MACE-MPA-0+D3(BJ) (machine-learned potential) predicts that CaPb3Ga4O10 [P1, no. 1] has a transverse speed of sound in a polycrystal of 2.395 km/s and an elastic Debye temperature of 335.3 K.

PET-OMat-S (machine-learned potential) predicts that LiZrPtIn [F-43m, no. 216] has a shear modulus (Hill average) of 62.96 GPa, a Young's modulus (Hill average) of 160.7 GPa, an elastic constant C11 of 170.7 GPa, an elastic constant C12 of 94.12 GPa, an elastic constant C44 of 87.83 GPa and a Poisson's ratio (Hill average) of 0.276.

PET-OMat-S (machine-learned potential) gives CoMn8 [I4/mmm, no. 139] (remark: not the ground state; without LO-TO splitting) a highest zone-center phonon of 259 cm-1.

r²SCAN+SOC predicts that chalcopyrite-type ZnSiP2 has a volume of 18.9 Å³/atom.

RPA@r²SCAN gives AgRhS2 [P3m1, no. 156] an energy relative to the R-3m structure of 55.74 meV/atom.

PBEsol gives chalcopyrite CdSnAs2 (-1.5% biaxial strain in the (100) plane, other dimensions held) an energy relative to the unstrained cell of 4.869 meV/atom and a mean in-plane stress, positive in tension of -1.924 GPa.

N12 predicts that Mg2ZnC3N6 [C2/m, no. 12] (at 16 GPa) (remark: without LO-TO splitting) has a highest zone-center phonon of 2298 cm-1.

WC predicts that GaIn3As4 [P-3m1, no. 164] (remark: doubtful) has a density of states within about 0.2 eV of the Fermi level of 0.428 states/eV per atom.

HSE06 gives V6WSi [Pm-3] a formation energy of -0.26 eV/atom.

HSE06+D3(BJ) gives TiPt2S2Se4 [P3m1, no. 156] a calculated band gap of 0.00 eV.

LDA predicts that Ti6NbMoC4 [R3m, no. 160] has a density of states within about 0.4 eV of the Fermi level of 0.712 states/eV per atom.

PBEsol predicts that ZrVNb2N4 [Pmm2, no. 25] has a resistivity at 300 K of 43.5 μΩ cm.

r²SCAN+SOC gives PtAl4 [R-3m] a volume of 15.6 Å³/atom.

PBEsol gives RhSn2 [I4/mcm, no. 140] (+2% biaxial strain in the (001) plane, other dimensions held) a density of states within about 0.2 eV of the Fermi level of 0.409 states/eV per atom, an energy relative to the unstrained cell of 13.66 meV/atom and a mean in-plane stress, positive in tension of 5.406 GPa.

PET-OMAD-S (machine-learned potential) predicts that SrAgI5Br [P1, no. 1] has a formation energy of -0.84 eV/atom.

HSE06 predicts that PdPtSb [F-43m, no. 216] has a lowest optical phonon at the zone centre (negative if imaginary) of 133.1 cm⁻¹.

HSE06 gives BeCdSeTe [Pmm2] (+1.5% biaxial strain in the (100) plane, other dimensions held) a calculated smallest direct gap of 1.648 eV, an energy relative to the unstrained cell of 4.682 meV/atom and a mean in-plane stress, positive in tension of 1.919 GPa.

r2SCAN gives Mg2BeHgZn2Te6 [C2, no. 5] (+6.75% shear strain between [100] and [010]) an energy relative to the unstrained cell of 10.78 meV/atom and a shear stress of 1.704 GPa.

optPBE-vdW predicts that RbNiPF6 [P3, no. 143] has a magnetic moment of 0.22 μB/atom.

rVV10 predicts that beta-GaS [P6_3/mmc, no. 194] (+3.6% shear strain between [1-100] and [0001]) has a lowest optical phonon at the zone centre (negative if imaginary) of 19.88 cm⁻¹.

rev-vdW-DF2 predicts that Cu2ZnSnS2Te2 [Fmm2] (at 4 GPa) has a volume of 23.4 Å³/atom.

PBEsol gives Al4PAs2Sb [P-4m2, no. 115] a volume of 23.7 Å³/atom.

MACE-MPA-0 (machine-learned potential) predicts that YOs [P63/mmc] (remark: without LO-TO splitting) has a highest zone-center phonon of 210 cm-1.

MACE-MPA-0 (machine-learned potential) predicts that Au3AgZn4 [R-3m, no. 166] (at 10 GPa) has a lowest optical phonon at the zone centre (negative if imaginary) of 50.84 cm⁻¹.